Crystal & Symmetry & System & Method & Remark & Result \\
\hline
W3CrB4 & Imm2 & - & MACE-MPA-0 (machine-learned potential) & without LO-TO splitting & highest phonon wavenumber at q = 0 (without LO–TO splitting) 630 cm^-1 \\
tetragonal TiMnRh2 & P4/mmm & on the lattice of ScMnRh2 & PBEsol & - & ⟨dNN⟩ 2.673 Å; average Ti-site bond length (8 nearest neighbors) 2.673 Å \\
monoclinic NpSi & P2_1/m & +3% biaxial strain in the (100) plane & HSE06 & - & DOS within ~0.4 eV of EF 0.594 states/eV per atom; largest atomic spin magnetic moment 3.714 μ_B \\
cubic Ba2LaCoO6 & Fm-3m & +2% biaxial strain in the (001) plane, other dimensions held & r2SCAN & - & DOS within ~0.2 eV of EF 0.564 states/eV per atom; spin polarization near the Fermi level -99.97 %; largest atomic spin magnetic moment 1.498 μ_B; half-trace of the in-plane stress tensor (compression negative) 5.843 GPa \\
rhombohedral TiWCSi & R3m & +2.4% biaxial strain in the (0001) plane & rSCAN & - & DOS within ~0.2 eV of EF 0.589 states/eV per atom; mean magnitude of the group velocity on the Fermi surface 3.498 10⁵ m/s \\
monoclinic ordered Zr0.75Ti0.25CoGe & Pm & - & PBEsol & - & volume 14.6 Å³/atom \\
tetragonal Cr13CoIr2 & P4/mmm & - & PBEsol & doubtful & total magnetic moment per atom 0.40 μ_B/atom \\
Nb2TaSiGe5 & C2 & -2.4% biaxial strain in the (001) plane & HSE06 & - & computed band gap 0.00 eV \\
cubic Cd3SbBr3 & Pm-3m & - & r2SCAN & - & DOS within ~0.2 eV of EF 0.119 states/eV per atom; isotropic shear modulus μ (Hill approximation) 20.15 GPa; Young's modulus E in the Hill approximation 52.80 GPa; C11 86.78 GPa; C12 26.04 GPa; C44 15.23 GPa \\
hexagonal Hf2CrN & P6_3/mmc & - & PBEsol & not the ground state & volume 14.6 Å³/atom \\
triclinic C8H6N2O2S4 & P-1 & at 4 GPa & HSE06+D3 & - & computed min. direct gap 1.541 eV \\
rhombohedral SrPbCl6 & R-3m & - & HSE06+D3 & - & computed band gap 2.25 eV \\
rhombohedral ordered Sn0.0625Ge0.875Si0.0625 & R3m & - & PET-MAD-S 1.6 (machine-learned potential) & without LO-TO splitting & highest phonon wavenumber at q = 0 (without LO–TO splitting) 384 cm^-1 \\
cubic MnRuRhGe & F-43m & - & PBEsol+DMFT & - & largest paramagnetic-state d-shell local moment at long times 3.665 μ_B; largest instantaneous d-shell magnetic moment 3.811 μ_B \\
orthorhombic La2NiSb & Pnma & -2% uniaxial strain along [001] & PET-OMat-S (machine-learned potential) & - & volume 27.6 Å³/atom \\
orthorhombic ordered Hf1.5Ti0.5Cu & Amm2 & - & r2SCAN & - & DOS within ~0.2 eV of EF 0.494 states/eV per atom \\